DFT results

We ran MS-PBEl on Mg3Zn4S5Se2 (R3m) (remark: doubtful: it includes the strain energy of another functional's geometry) and found that its formation energy from the elements is -0.97 eV atom⁻¹.

We ran r²SCAN-L on tetragonal TiPt8 intermetallic (I4/mmm, no. 139) and found that its formation energy from the elements is -0.45 eV atom⁻¹.

We ran DFT (PBEsol) on InGa5As5Sb (P3m1) and found that its formation energy from the elements is -0.22 eV atom⁻¹.

We ran r2SCAN meta-GGA on ZnCdGe2P3As (P1) and found that its formation energy from the elements is -0.21 eV atom⁻¹.

When tetragonal magnesium gallium phosphide (MgGaP) (P4/nmm, no. 129) is calculated with PBEsol+D3(BJ), the formation energy from the elements is -0.34 eV atom⁻¹.

We ran rVV10 on trigonal chromium gallium oxide (CrGa2O4) (P-3m1, no. 164) and found that its formation energy from the elements is -1.81 eV atom⁻¹.

We ran HSE06 hybrid DFT on tetragonal tantalum nickel silicide (TaNi2Si2) (I4/mmm, no. 139) and found that its formation energy from the elements is -0.57 eV atom⁻¹.

We ran MACE-MPA-0 (machine-learned potential) on rhombohedral PbB2HfSe6 (R-3, no. 148) and found that its formation energy from the elements is -0.44 eV atom⁻¹.